Crystal  Symmetry  Functional  Atomic volume [A^3/atom]
AuCu2  Immm  DFT-PBEsol  13